First-principles data

rVV10+SOC gives Ti₃SnO (Pm3̄m, No. 221) a net spin moment of 0.39 Bohr magnetons per atom.
HSE12s predicts that SmRhP (I4₁md, No. 109) has a net spin moment of 1.70 Bohr magnetons per atom.
DFT-PBEsol gives TaVSi6C8 (Pm) (+1.5% uniaxial strain along [100]) a net spin moment of 0.04 Bohr magnetons per atom.
hybrid DFT (HSE06) predicts that CmCl₃ (P6₃/m, No. 176) (+2.4% shear strain between [11-20] and [1-100]) has a net spin moment of 1.75 Bohr magnetons per atom.
hybrid DFT (HSE06) predicts that Tl₂MnSnTe₄ (I4̄2m, No. 121) (+2% biaxial strain in the (001) plane, other dimensions held) has a net spin moment of 0.00 Bohr magnetons per atom.
DFT (r2SCAN) predicts that UWB₄ (Cmmm, No. 65) (remark: doubtful) has a net spin moment of 0.31 Bohr magnetons per atom.
PBEsol+SOC predicts that FeV₂InN (P4/mmm, No. 123) has a net spin moment of 0.35 Bohr magnetons per atom.
CAM-B3LYP gives K₂NaUCl₆ (Fm3̄m, No. 225) a net spin moment of 0.30 Bohr magnetons per atom.
DFT (r2SCAN) gives double perovskite Ca₂CoTeO₆ (spins ferromagnetic) a net spin moment of 0.30 Bohr magnetons per atom.
DFT (r2SCAN) predicts that TiMn₂Ga (Fm3̄m, No. 225) (on the lattice of TiRu2Ga) (remark: doubtful) has a net spin moment of 1.17 Bohr magnetons per atom.
hybrid DFT (HSE06) predicts that UCu₂As₂ (P3̄m1, No. 164) has a net spin moment of 0.40 Bohr magnetons per atom.
SOGGA11 gives CoCrH₆ (R3̄, No. 148) a net spin moment of 0.38 Bohr magnetons per atom.